DFT results

Task: estimate the PBEsol result for CdMnSe2 (space group Pm, no. 6) (+3% (100) biaxial strain).
Answer: net magnetization 0.0 μ_B/atom

Task: estimate the PBE+D3 result for Cs2NaAuCl6 (space group I4/mmm, no. 139) (P = 3 GPa).
Answer: average electron effective mass 1.03 m_0